According to DFT-PBEsol, tetragonal MgHgGe2P4 (I-4, no. 82) (+1.2% uniaxial strain along [001]) has a CBM effective mass of 0.10 m_e.